First-principles data

Q: What does rev-vdW-DF2 give for the dissociation of adsorbed MoO₂F into adsorbed MoO₂ and F on O-precovered Mo(110) (10.7 O atoms per nm²) (cell cross-section 1.12 nm^2) (remark: this method missed its lab check on clean surfaces' barriers; the layer rearranges into a higher form than its reference, and a lower one may exist; the layer has a lower arrangement that the search missed; the barrier may be too high, as the path starts above the reactants' lowest state; the surface itself rearranges)?
A: The activation energy from the adsorbed reactant is 2.20 eV and the reverse activation barrier from the separately adsorbed products is 1.10 eV.

Task: estimate the RPBE//rev-vdW-DF2 result for the decomposition of surface-bound RhCl(CO)₂ to surface-bound Rh(CO)₂ and Cl on Rh(111) with 6.0 coadsorbed NH per nm² (cell cross-section 1.01 nm^2) (remark: the layer rearranges into a higher form than its reference, and a lower one may exist; the barrier may be too high, as the path starts above the reactants' lowest state; the saddle has no imaginary mode on a rigid slab).
Answer: activation energy from the adsorbed reactant 0.54 eV

Task: estimate the rev-vdW-DF2 result for the reaction [CH3][N]1[Si]2[N]([CH3])[C]12[CH3]* → cyclo[C(CH3)(NCH3)N(CH3)Si]* on Ru(10-11) (remark: this method missed its lab check; a bond is so stretched that an adsorbate may be little more than its pieces; further bonds break past the saddle).
Answer: activation energy from the adsorbed reactant 0.29 eV